Task: estimate the r²SCAN result for TiNbMo (No. 42).
Answer: small-sphere absorption in water over the 400–700 nm range 13 μm²/μm³ and small-sphere absorption in water over the 700–1350 nm range 3.6 μm²/μm³

Task: estimate the r²SCAN result for Zr6RuSi2 (No. 189).
Answer: small-sphere absorption in water over the 400–700 nm range 14 μm²/μm³ and small-sphere absorption in water over the 700–1350 nm range 4.9 μm²/μm³